With r2SCAN, harmonic, we obtain for Ni6GeSiB [P-6] a lowest optical phonon at Γ (negative if imaginary) by r2SCAN of 142 cm⁻¹, a highest phonon at Γ without the LO shift by r2SCAN of 573 cm⁻¹, a lowest phonon among the waves that double the cell (negative if imaginary) by r2SCAN of -45 cm⁻¹, a most imaginary phonon (negative, or 0 if there is none) by r2SCAN of -45 cm⁻¹ and a top of the phonon spectrum by r2SCAN of 642 cm⁻¹.
With Boltzmann equation in r2SCAN, we obtain for monoclinic Li₆C₃Cl₂ [#14] a share of the lattice thermal conductivity that is tunnelling between modes at 300 K by the Boltzmann equation in r2SCAN of 33.22 %, a ratio of the best direction's lattice thermal conductivity to the worst's at 300 K by the Boltzmann equation in r2SCAN of 1.18, a lattice thermal conductivity in its worst direction at 300 K by the Boltzmann equation in r2SCAN of 1.72 W/(m K), a mean width of the phonons, as a share of their frequency, at 300 K by the Boltzmann equation in r2SCAN of 6.80 % and a mean lattice thermal conductivity in r2SCAN at 300 K of 1.9 W/(m K).
With r2SCAN, we obtain for Pd4Be7Si [R-3m] a volume of 10.4 Å³ per atom.
With HSE06+D3, we obtain for tetragonal CdGa₂SnP₄ [#121] a calculated band gap of 1.86 eV.